DFT results

Compound & Space group & Theory & Lattice constant a [Å] & Lattice constant c [Å] & Density [g/cm³] & Mean distance to the nearest neighbour [Å] & Mean distance from Ba to its 10 nearest neighbours [Å] \\
\hline
tetragonal Ba$_2$RhH$_5$ & I4mm & HSE06 hybrid DFT & 5.625 & 8.157 & 4.923 & 1.983 & 2.856 \\